First-principles data

Within r2SCAN, an O atom (bonded to 2 In and 2 Zn; 3.14 Å from the defect) at an O vacancy (charge +2; the missing O was bonded to 2 In and 2 Zn; nearest metals Zn at 2.2 Å, Zn at 2.2 Å, Ga at 2.7 Å, In at 2.8 Å and In at 2.9 Å) in amorphous indium gallium zinc oxide with an atomic ratio of In:Ga:Zn = 1:1:4 (remark: such values missed their lab check; a learned potential made the glass; the sign means little, as η is near 1) is found to have a C_Q (e²qQ/h) of ¹⁷O of 3.35 MHz and a quadrupolar asymmetry parameter ηQ of 0.97.

Within LAK on r2SCAN geometries, an O atom (bonded to 1 In, 1 Ga and 2 Zn; 2.71 Å from the defect) at an O vacancy holding two H (charge +2; as one H on metal and a hydroxyl; the missing O was bonded to 3 In and 1 Zn; nearest metals In at 2.0 Å, Zn at 2.3 Å, In at 2.4 Å, In at 2.8 Å and Zn at 2.8 Å) in amorphous indium gallium zinc oxide with an atomic ratio of In:Ga:Zn = 2:1:3 (remark: such values missed their lab check; a learned potential made the glass) is found to have a C_Q (e²qQ/h) of ¹⁷O of 2.21 MHz.

Within LAK on r2SCAN geometries, an O atom (bonded to 3 Ga; 1.71 Å from the defect) at interstitial H (charge +1; as a hydroxyl; nearest metals Ga at 2.2 Å, Ga at 2.5 Å, In at 2.6 Å, Ga at 2.8 Å and Ga at 3.0 Å) in a-InGaO (In:Ga = 1:5) (remark: such values missed their lab check; a learned potential made the glass) is found to have a C_Q (e²qQ/h) of ¹⁷O of 4.31 MHz.

Within LAK on r2SCAN geometries, an O atom (bonded to 1 Ga and 3 Zn at 1.84 to 2.10 Å) in a-GaZnO (Ga:Zn = 1:1) (defect-free, quenched sample 8) (remark: such values missed their lab check; a learned potential made the glass) is found to have a C_Q (e²qQ/h) of ¹⁷O of -3.04 MHz.

Within LAK on r2SCAN geometries, an O atom (bonded to 1 In and 2 Zn at 1.91 to 2.10 Å) in a-InZnO (In:Zn = 2:1) (defect-free, quenched sample 5) (remark: such values missed their lab check; a learned potential made the glass) is found to have a C_Q (e²qQ/h) of ¹⁷O of 3.64 MHz.

An O atom (bonded to 1 In and 2 Ga at 1.79 to 2.12 Å) (the lower in coupling of 2 such) in amorphous indium gallium zinc oxide with an atomic ratio of In:Ga:Zn = 3:2:1 (defect-free, quenched sample 4) was studied in r2SCAN with semicore states (remark: such values missed their lab check; a learned potential made the glass), where its C_Q (e²qQ/h) of ¹⁷O equals 5.35 MHz.

Within r2SCAN, an O atom (bonded to 2 In and 2 Ga; 2.70 Å from the defect) at an O vacancy holding one H (charge -1; as H on metal; the missing O was bonded to 1 In and 2 Ga; nearest metals In at 1.5 Å, Ga at 2.1 Å, Ga at 2.1 Å, In at 3.2 Å and Ga at 3.4 Å) in amorphous In-Ga oxide (In:Ga = 2:1) (remark: such values missed their lab check; a learned potential made the glass; the structure isn't a minimum in HSE06; it may ionize in a larger cell; metals trap two of the electrons, and in HSE06 such forms are almost never as stable as charge +1) is found to have a C_Q (e²qQ/h) of ¹⁷O of 1.60 MHz and a quadrupolar asymmetry parameter ηQ of 0.79.

An O atom (neighbours Ga at 1.84 Å (which has 4 O), Ga at 1.88 Å (4 O), Ga at 1.97 Å (3 O); 3.52 Å from the defect) at an O vacancy (charge 0; the missing O was bonded to 1 Ga and 3 Zn; nearest metals Ga at 1.6 Å, Zn at 1.7 Å, Zn at 2.6 Å, Zn at 2.8 Å and Ga at 3.2 Å) in amorphous Ga-Zn oxide (Ga:Zn = 1:5) was studied in HSE06 on r2SCAN geometries (remark: such values missed their lab check; a learned potential made the glass), where its C_Q (e²qQ/h) of ¹⁷O equals 4.75 MHz and its quadrupolar asymmetry parameter ηQ equals 0.31.